Calculated properties

[GGA-PBEsol] RuCrZrTi (#99): net spin moment = 0.32 μB per atom
[HSE] EuOH (#166): net spin moment = 2.00 μB per atom